Formula  Symmetry  System  Functional  Remark  Result
(NO2)2Zr4(NO3)(PO4)2(OH)F10  P1, triclinic  -  HSEsol  -  formation energy -2.36 eV/atom
Sc2GaO4  Immm  -  r2SCAN  -  formation energy -2.95 eV/atom
SrTiO2(TeO3)  P21  -  r2SCAN  -  volume 14.6 Å³/atom
Ca4PbTe5  I4/m, tetragonal  -  HSE06  -  calculated least direct gap 2.38 eV
Mo9Si  P2/m  no spin  r2SCAN  -  volume 15.3 Å³/atom
MgSiO2(CO3)  P1  -  r2SCAN+rVV10  -  density 2.62 g/cm³; energy above competing phases 181 meV/atom; cohesive energy 5.95 eV/atom
MnFe3O2(PO4)2  C2  -  r2SCAN+U  not an altermagnet  spin polarisation of a current along its best direction 0.00 %; largest altermagnetic splitting 0.00 eV; mean altermagnetic splitting 0.000 eV
KCu2Cl4F  P2_1/c, monoclinic  -  r2SCAN  -  density 3.00 g/cm³; energy above competing phases 24 meV/atom; cohesive energy 3.17 eV/atom
Na2Mg6(CO3)7  P321, trigonal  -  HSE06  -  formation energy -2.05 eV/atom
NaNi3Te2O12  P-3, trigonal  -  r2SCAN  -  bulk modulus 93 GPa
Li2NiMo3N6  P6_322, hexagonal  -  r2SCAN  the magnetic order is undecided  largest atomic moment 1.21 μB; magnetisation 0.14 T; size of the spin polarisation at Fermi level 27 %; lead of parallel spins over the best other order 1 meV per magnetic atom
Ho4TcGe  P2_1/m, monoclinic  spin-restricted  r2SCAN  -  formation energy -0.40 eV/atom